Calculated properties

At the HSE06 + spin-orbit coupling level, the Si₀.₆₂₅Ge₀.₃₄₃₇₅Sn₀.₀₃₁₂₅/silicon heterojunction, strained to Si (001) shows a ΔE_c (Si relative to Si₀.₆₂₅Ge₀.₃₄₃₇₅Sn₀.₀₃₁₂₅) of -0.101 eV, a ΔE_v (Si₀.₆₂₅Ge₀.₃₄₃₇₅Sn₀.₀₃₁₂₅ relative to Si) of 0.471 eV, a theoretical bandgap of Si₀.₆₂₅Ge₀.₃₄₃₇₅Sn₀.₀₃₁₂₅ of 0.753 eV and a theoretical bandgap of Si of 1.12 eV.
According to r2SCAN+rVV10, I41/amd YSi2(001) on Pa-3 RuSe2(100) (remark: this method failed a lab check: work of separation) has an ideal work of separation (W_sep) of 1.62 J/m2.
At the a fit to the RPA's screening (on r2SCAN's bands) level, rock-salt ZnO shows an inverse screening length μ of 1.50 Å⁻¹.
At the r2SCAN+rVV10 level, CdZnTe₂(100) [P4̄m2] [zincblende (110)] grown on calcium hexafluoroplatinate (011̄2) [R3̄] shows an ideal work of separation (W_sep) of 0.191 J/m2, a shortest interatomic distance across the interface of 2.09 Å and an interface dipole potential step ΔV of -0.0850 eV.
According to r2SCAN+rVV10 with HSE06 band edges, the zinc fluoride (100) [P4₂/mnm]/strontium telluride (100) [Fm3̄m] interface has a ΔE_v (ZnF₂ relative to SrTe) of -4.05 eV and a ΔE_c (ZnF₂ relative to SrTe) of -0.0963 eV.
At the r2SCAN+rVV10 level, V₃Sb(100) [Pm3̄n] grown on beryllium silicon nitride (010) [Pna2₁] shows a shortest interatomic distance across the interface of 1.91 Å and an interface dipole potential step ΔV of -0.829 eV.
At the a dielectric-dependent hybrid + spin-orbit coupling level, the β-Ga₁.₇₅In₀.₂₅O₃/β-Ga₂O₃ heterojunction, strained to β-AlIn₀.₂₅Ga₀.₇₅O₃ (2̄01) shows a ΔE_c (β-Ga2O3 relative to β-Ga1.75In0.25O3) of 0.0460 eV, a theoretical bandgap of β-Ga1.75In0.25O3 of 4.90 eV and a theoretical bandgap of β-Ga₂O₃ of 5.10 eV.
At the r2SCAN+rVV10 with HSE06 band edges level, an In2Se3-oct/bismuth triiodide van der Waals heterostructure shows a ΔE_c (In₂Se₃-oct relative to BiI₃) of -0.711 eV.
According to r2SCAN, the yttrium/boron arsenide (110) contact has an interface energy E_int of -2.73 J/m2.
According to r2SCAN+rVV10 with HSE06 band edges, Ta₂Ni(110) [I4/mcm] on an arsenic triselenide (010) [P2₁/c] substrate (remark: this method failed a lab check: a barrier's change between two metals on one substrate) has an electron barrier height of 1.02 eV and a hole barrier height of 0.943 eV.
According to r2SCAN+rVV10, Pm-3m BaZrO3(110) on I-42d CdSnAs2(110) has an ideal work of separation (W_sep) of 1.12 J/m2, a shortest interatomic distance across the interface of 2.08 Å and an interface dipole potential step ΔV of -1.27 eV.
According to r2SCAN+rVV10 with HSE06 band edges, protactinium nitride (111) [Fm3̄m] on an yttrium phosphate (100) [I4₁/amd] substrate (remark: this method failed a lab check: a barrier's change between two metals on one substrate) has an electron barrier height of 2.60 eV and a hole barrier height of 5.27 eV.